Calculated properties

crystal, symmetry, system, functional, remark, ²⁹Si isotropic hyperfine coupling constant [MHz], axial spin-dipolar term b of the ²⁹Si A-tensor (A∥ = a_iso + 2b) [MHz]
diamond cubic Si, Fd-3m, "B on Si's site next to interstitial Cr, charge 0, spin 5/2, about C3v symmetry, nucleus: Si with 4 Si at 2.34 to 2.36 Å, 4.81 Å from the atom with the most spin, mean of 3 alike", hybrid DFT (HSE06), the isotropic part lacks core polarization, -4.43, -0.30
Si2N2O, Cmc21, "B on Si's site next to interstitial H, charge -1, spin 1/2, about C1 symmetry, nucleus: Si with 1 O at 1.63 Å and 3 N at 1.72 to 1.73 Å, 2.84 Å from the atom with the most spin", r2SCAN on HSE06 geometries, this charge is never the stable one; the isotropic part lacks core polarization, -2.21, -0.53
α-quartz SiO2, P3221, "Ga on Si's site next to interstitial H, charge +1, spin 1/2, about C1 symmetry, nucleus: Si with 4 O at 1.60 to 1.64 Å, 3.86 Å from the atom with the most spin", DD-PBE0 on HSE06 geometries, "HSE06, which gave the structure, may spread the hole too far; the isotropic part lacks core polarization", 1.81, -0.41
beta-Si3N4, -, "titanium interstitial, charge +2, spin 1, about S6 symmetry, nucleus: Si with 4 N at 1.70 to 1.77 Å, 2.84 Å from the atom with the most spin, mean of 6 alike", PBEsol on HSE06 geometries, the isotropic part lacks core polarization, -1.54, -0.73